formula	space group	functional	bulk modulus K [GPa]
Co$_2$ZrSi$_2$	I4/mmm, No. 139	HSE06 hybrid DFT	206
Lu$_3$ScC$_2$F$_4$	Cm, No. 8	DFT (PBEsol)	99